First-principles data

At the r2SCAN level, YMg4Pt (space group No. 51) shows a theoretical band gap with spin-orbit coupling of 0.00 eV.

According to r2SCAN, Hf2CrAl3 (space group No. 166) has a theoretical band gap with spin-orbit coupling of 0.00 eV.

At the HSE06 level, Ag5PTe2Se4 (space group Amm2) shows a theoretical band gap with spin-orbit coupling of 0.00 eV.

At the r2SCAN+rVV10 level, Ba2PtAs3 (space group No. 69) shows a theoretical band gap with spin-orbit coupling of 0.00 eV.

At the r2SCAN level, TaRuAs (space group No. 62) shows a theoretical band gap with spin-orbit coupling of 0.00 eV.

At the r2SCAN level, YSc2Pt (space group Cmcm) shows a theoretical band gap with spin-orbit coupling of 0.00 eV.

According to HSE06, ordered TiTe1.5Se0.5 (space group No. 6) has a theoretical band gap with spin-orbit coupling of 0.00 eV.

At the r2SCAN level, PdAu3Zn8 (space group P1) shows a theoretical band gap with spin-orbit coupling of 0.00 eV.

According to r2SCAN, Sc3RuAu2 (space group No. 123) has a theoretical band gap with spin-orbit coupling of 0.00 eV.

At the r2SCAN level, Sr2AgAu4Si3 (space group No. 115) shows a theoretical band gap with spin-orbit coupling of 0.00 eV.

According to HSE06, BiInSbO6 (space group No. 102) has a theoretical band gap with spin-orbit coupling of 0.00 eV.

According to HSE06, ScIrH3 (space group Cmcm) has a theoretical band gap with spin-orbit coupling of 0.00 eV.

At the HSE06 level, CaPt2Bi2 (space group No. 11) shows a theoretical band gap with spin-orbit coupling of 0.00 eV.

According to r2SCAN, TaW2Mo3 (space group No. 123) has a theoretical band gap with spin-orbit coupling of 0.00 eV.

At the HSE06 level, Ba6PS2I3 (space group No. 12) shows a theoretical band gap with spin-orbit coupling of 0.00 eV.

At the r2SCAN level, ZrPdSn (space group No. 62) shows a theoretical band gap with spin-orbit coupling of 0.00 eV.

At the r2SCAN+U level, Rb4NaPu3O12 (space group No. 12) shows a theoretical band gap with spin-orbit coupling of 0.88 eV.

At the r2SCAN level, Nb6W5Mo (space group Immm) shows a theoretical band gap with spin-orbit coupling of 0.00 eV.

At the HSE06 level, LaYSb2 (space group R-3m) shows a theoretical band gap with spin-orbit coupling of 0.00 eV.

According to r2SCAN, La7Ru2Sn2 (space group No. 44) has a theoretical band gap with spin-orbit coupling of 0.00 eV.

According to r2SCAN, HfNb5 (space group No. 65) has a theoretical band gap with spin-orbit coupling of 0.00 eV.

At the r2SCAN level, Sr6Zn2Bi (space group Immm) shows a theoretical band gap with spin-orbit coupling of 0.00 eV.

At the r2SCAN level, La2Sn (space group I4/mmm) shows a theoretical band gap with spin-orbit coupling of 0.00 eV.

At the HSE06 level, Hf3CS3 (space group No. 11) shows a theoretical band gap with spin-orbit coupling of 0.00 eV.

At the r2SCAN level, Pd14PtCu (space group No. 38) shows a theoretical band gap with spin-orbit coupling of 0.00 eV.

According to r2SCAN, Mg2Hg2IO6 (space group C2/m) has a theoretical band gap with spin-orbit coupling of 0.00 eV.

According to r2SCAN, Ba2In4Ga3Sn (space group No. 115) has a theoretical band gap with spin-orbit coupling of 0.00 eV.

According to r2SCAN, NiRu2Pt8 (space group No. 12) has a theoretical band gap with spin-orbit coupling of 0.00 eV.

At the r2SCAN level, MnCu2Au2 (space group No. 12) shows a theoretical band gap with spin-orbit coupling of 0.00 eV.

At the r2SCAN level, Pd6PtSi (space group No. 148) shows a theoretical band gap with spin-orbit coupling of 0.00 eV.

According to r2SCAN+rVV10, KPtCl6 (space group C2/c) has a theoretical band gap with spin-orbit coupling of 0.00 eV.

At the r2SCAN level, ZrRhPtAu (space group No. 47) shows a theoretical band gap with spin-orbit coupling of 0.00 eV.